DFT results

[r²SCAN+rVV10] AsGaSi2 (space group I-42d): magnetic moment = 0.00 μB per atom
[HSE06] ZnTiN2 (zinc titanium nitride) (space group Pna21): volume = 12.0 Å³ per atom
[r²SCAN+U] InV3O8 (indium vanadium oxide) (space group P1): lowest optical vibration = 111 cm⁻¹
[r2SCAN] Ce2Fe12P7 (cerium iron phosphide) (space group P-6): computed band gap = 0.00 eV
[r2SCAN] GeO4Sr2 (space group P21/c): volume = 14.9 Å³ per atom
[isotropic Eliashberg theory in r²SCAN] LaRhGa4 intermetallic (space group Cmcm): superconducting temperature by isotropic Eliashberg theory = 0.4 K
[an optimally tuned hybrid (PBE-based)] Al2Mg2S2Se3 (space group P-3m1): tuned share of exact exchange at short range = 37.5 %, spread of the Wannier function that it's tuned on = 2.33 Å²
[r2SCAN] Nb4NiGe (niobium nickel germanide) (space group P4/mcc), (201) surface, treated as non-magnetic: work function = 3.96 eV